Calculated properties

Task: estimate the PBEsol ΔSCF on r²SCAN+rVV10 geometries result for a surface Ti atom (bonded to 5 O, and to F of the adsorbate; 0.8 Å below the adsorbate-free surface's top heavy atom) beside intact adsorbed CHF3 on bare TiO₂ anatase (101) surface (coverage 0.86 per nm²) (remark: its lab check passed, but had no case like this; its calibration, in a metal, may not carry over; less sure for a transition metal in a compound).
Answer: core-level Ti 2p3/2 binding energy (from the vacuum level of the adsorbate-free surface, calibrated to one measured line) 462.96 eV